Computed values

RbLaO2 in P63/mmc, on the lattice of KLaO2 / DFT-r2SCAN / static dielectric constant 15
Be3Zn3S2Se4 in Cm / DFT-r2SCAN / static dielectric constant 8
Ga4SiO8 in C2/m, +4.5% (001) biaxial strain, out-of-plane dimension fixed / DFT-PBEsol / static dielectric constant 39
β-gallium oxide, +2.4% (100) biaxial strain, out-of-plane dimension fixed / DFT-PBEsol / static dielectric constant 13 [measured: unstrained Ga2O3 (β, monoclinic, C2/m): static permittivity 10]
Sr4Bi2O in I4mm / DFT-PBEsol (remark: doubtful) / static dielectric constant 22
BaSnF6 in R-3m, -2% uniaxial strain along [11-20] / DFT-r2SCAN / static dielectric constant 8
MgCd3Te2SSe in Pm / DFT-r2SCAN / static dielectric constant 9
zinc silicate-III in Pnma, biaxially strained by +0.5% in the (010) plane / DFT-PBEsol / static dielectric constant 7 [measured: unstrained Zn2SiO4 (willemite, R-3): static permittivity 6.6 (ceramic, millimetre-wave frequency)]
antifluorite lithium telluride in Fm-3m, biaxially strained by -1% in the (001) plane / DFT-r2SCAN / static dielectric constant 8
cubic perovskite CsYbCl3 in Pm-3m, +1.6% uniaxial strain along [110] / DFT-r2SCAN (remark: doubtful) / static dielectric constant 10
CaAl2ZrO6 in R3 / DFT-r2SCAN / static dielectric constant 15
Mg2AgGaSe4 in I-42m / DFT-PBEsol / static dielectric constant 9
Al3P2As in Imm2 / DFT-PBEsol / static dielectric constant 11
chalcopyrite LiInTe2 in I-42d, +0.8% biaxial strain in the (110) plane / DFT-PBEsol / static dielectric constant 10 [measured: unstrained LiInTe2 (tetragonal, I-42d): static permittivity 7.9]
LaYV2O8 in I-4m2 / DFT-PBEsol / static dielectric constant 12
zinc-blende GaN in F-43m, +2.4% biaxial strain in the (110) plane / PBEsol+D3(BJ) / static dielectric constant 11 [measured: unstrained GaN (zincblende, F-43m): static permittivity 9.3]